Simulation summary

Q: What does MACE-MPA-0 (machine-learned potential) give for Ag4Au2CaSrY4 [Imm2]?
A: The transverse sound velocity vt of the polycrystalline aggregate is 1.848 km s⁻¹ and the Debye temperature from elastic constants is 209.4 K.

Q: What does r2SCAN meta-GGA give for AgNiPt8 [P2/m] (remark: doubtful)?
A: The transverse sound velocity vt of the polycrystalline aggregate is 1.895 km s⁻¹ and the Debye temperature from elastic constants is 257.4 K.